B3GaAs4 (P3m1) | r2SCAN | density: 5.299 g/cm³ | mean distance to the nearest neighbour: 2.121 Å | lattice constant a: 3.509 Å | lattice constant c: 11.81 Å | mean distance from the As site to its first shell of neighbours: 2.124 Å